compound  case  method  remark  initial-state Hf 4f binding-energy shift from the perfect crystal (one atom 1.9 Å from the defect's centre) [eV]  initial-state Hf 4f binding-energy shift from the perfect crystal (one atom 2.0 Å from the defect's centre) [eV]  initial-state Hf 4f binding-energy shift from the perfect crystal (one atom 2.3 Å from the defect's centre, the lower in value of 2 sorts there) [eV]  initial-state Hf 4f binding-energy shift from the perfect crystal (one atom 2.3 Å from the defect's centre, the higher in value of 2 sorts there) [eV]  initial-state Hf 4f binding-energy shift from the perfect crystal (one atom 3.9 Å from the defect's centre) [eV]  initial-state Hf 4f binding-energy shift from the perfect crystal (one atom 4.7 Å from the defect's centre) [eV]
m-HfO$_2$  N interstitial defect neighboring O-site S (N$_\text{i}$–S$_\text{O}$), O site (3 × Hf, 2.04–2.14 Å), q = -3  r2SCAN  such values missed their lab check, which had only other elements; the frozen core may make Hf's shifts 10 to 20% too large  -0.99  -0.81  -0.87  -0.68  -0.69  -0.58